First-principles data

When monoclinic SnSi3CGe3 [Cm] (uniaxial strain ε = -0.75% along [010]) is calculated with GFN1-xTB (tight binding), the energy relative to the unstrained cell is 0.223 meV/atom and the uniaxial stress, positive in tension is -0.321 GPa.

We ran PET-OMat-S+D3(BJ) (machine-learned potential) on Ir2Pb2O7 [Fd-3m] (+2% biaxial strain in the (111) plane, other dimensions held) and found that its energy relative to the unstrained cell is 12.18 meV/atom and its mean in-plane stress, positive in tension is 7.414 GPa.

We ran GGA-PBE on fluorite-type barium fluoride (uniaxial strain ε = -0.8% along [111]) and found that its energy relative to the unstrained cell is 0.257 meV/atom and its uniaxial stress, positive in tension is -0.493 GPa.

When hexagonal ScMg2Se3F [P-6m2] (under biaxial strain of +1.5% in the (0001) plane) is calculated with GGA-PBE, the energy relative to the unstrained cell is 4.099 meV/atom and the mean in-plane stress, positive in tension is 2.399 GPa.

When rhombohedral ordered Sc0.4In0.4Al0.2N [R3m] (uniaxial strain ε = -2.25% along [0001]) is calculated with PET-OMAD-S (machine-learned potential), the energy relative to the unstrained cell is 6.559 meV/atom and the uniaxial stress, positive in tension is -8.290 GPa.

When Sc2YInO6 [R3] (+1.5% biaxial strain in the (0001) plane) is calculated with PET-OMAD-S (machine-learned potential), the energy relative to the unstrained cell is 5.293 meV/atom and the mean in-plane stress, positive in tension is 4.591 GPa.

When a two-dimensional structure of Sb2S3 (antimony trisulfide) (ε_biax = +0.5% in plane) is calculated with GGA-PBEsol, the energy relative to the unstrained cell is 0.387 meV/atom and the mean in-plane stress, positive in tension is 0.509 N/m.

We ran PET-OMat-S (machine-learned potential) on monoclinic GeSi2N4 [Pm] (under biaxial strain of -1.2% in the (001) plane) and found that its energy relative to the unstrained cell is 4.090 meV/atom and its mean in-plane stress, positive in tension is -4.897 GPa.

When Sr3HfMn2O9 [P4mm] (-2.25% biaxial strain in the (001) plane) is calculated with PET-OMat-S (machine-learned potential), the energy relative to the unstrained cell is 11.58 meV/atom and the mean in-plane stress, positive in tension is -5.389 GPa.

When graphite (carbon) [P63/mmc] (under biaxial strain of +0.5% in the (0001) plane) is calculated with r2SCAN+rVV10, the energy relative to the unstrained cell is 1.631 meV/atom and the mean in-plane stress, positive in tension is 6.289 GPa.

When B-tantalum pentoxide (under +2.25% shear between [001] and [010]) is calculated with PET-OMat-S+D3(BJ) (machine-learned potential), the energy relative to the unstrained cell is 2.655 meV/atom and the shear stress is 3.086 GPa.

When Mo4S5Te3 [Pm] (+3% uniaxial strain along [010]) is calculated with PBE+D3(BJ), the energy relative to the unstrained cell is 8.706 meV/atom and the uniaxial stress, positive in tension is 4.672 GPa.

We ran PET-MAD-S 1.6 (machine-learned potential) on orthorhombic La2Au3Sb [Pmm2] (biaxially strained by +1% in the (001) plane, cell otherwise fixed) and found that its energy relative to the unstrained cell is 2.456 meV/atom and its mean in-plane stress, positive in tension is 1.512 GPa.

When tetragonal LaAlSi [I41md] (biaxially strained by +2.4% in the (001) plane, cell otherwise fixed) is calculated with LDA, the energy relative to the unstrained cell is 13.75 meV/atom and the mean in-plane stress, positive in tension is 4.044 GPa.

We ran WC on GeSiO4 [Cmmm] (-1.5% biaxial strain in the (001) plane) and found that its energy relative to the unstrained cell is 6.150 meV/atom and its mean in-plane stress, positive in tension is -7.445 GPa.

We ran GGA-PBEsol on ferroelectric lithium tantalate (uniaxial strain ε = -0.5% along [11-20]) and found that its energy relative to the unstrained cell is 0.230 meV/atom and its uniaxial stress, positive in tension is -1.030 GPa.

When trigonal ordered CdS0.5Se0.5 [P3m1] (+1.5% strain along [0001], no Poisson relaxation) is calculated with MACE-MPA-0+D3(BJ) (machine-learned potential), the energy relative to the unstrained cell is 1.620 meV/atom and the uniaxial stress, positive in tension is 1.264 GPa.

When orthorhombic W2MoSi6 [C222] (under biaxial strain of +2% in the (001) plane) is calculated with PET-OMAD-S (machine-learned potential), the energy relative to the unstrained cell is 11.61 meV/atom and the mean in-plane stress, positive in tension is 6.701 GPa.

When monoclinic Pt2PdNiSi4 [Pm] (under biaxial strain of -1.5% in the (001) plane) is calculated with MACE-MPA-0 (machine-learned potential), the energy relative to the unstrained cell is 4.742 meV/atom and the mean in-plane stress, positive in tension is -3.622 GPa.

When tetragonal SrPbZrTiO6 [P4mm] (uniaxial strain ε = +1.5% along [001]) is calculated with GGA-PBEsol, the energy relative to the unstrained cell is 0.740 meV/atom and the uniaxial stress, positive in tension is 1.317 GPa.

We ran PET-OMat-S (machine-learned potential) on pyrite-type CdS2 [Pa-3] (+1% uniaxial strain along [111]) and found that its energy relative to the unstrained cell is 0.439 meV/atom and its uniaxial stress, positive in tension is 0.655 GPa.

We ran PBE+D3(BJ) on 1T-tin diselenide (uniaxial strain ε = +1.5% along [1-100]) and found that its energy relative to the unstrained cell is 1.498 meV/atom and its uniaxial stress, positive in tension is 1.301 GPa.

We ran PET-OMAD-S+D3(BJ) (machine-learned potential) on orthorhombic Cd5Hg2SeTe6 [Imm2] (under biaxial strain of +2% in the (001) plane) and found that its energy relative to the unstrained cell is 2.441 meV/atom and its mean in-plane stress, positive in tension is 0.607 GPa.

When orthorhombic B5N2P3 [Imm2] (under biaxial strain of +1% in the (010) plane) is calculated with GGA-PBE, the energy relative to the unstrained cell is 2.665 meV/atom and the mean in-plane stress, positive in tension is 5.008 GPa.